First-principles data

Within r²SCAN, an In atom (bonded to 6 O; 3.98 Å from the defect) at an O vacancy (charge +2; the missing O was bonded to 1 Ga and 2 Zn; nearest metals Zn at 1.9 Å, Zn at 2.0 Å, Ga at 2.2 Å, Zn at 3.3 Å and Ga at 3.5 Å) in low-density a-InGaZnO4 (ρ = 5.24 g/cm³) (remark: such values missed their lab check, which had only other elements; a learned potential made the glass) is found to have a ¹¹⁵In C_Q of 194 MHz and a quadrupolar asymmetry parameter ηQ of 0.58.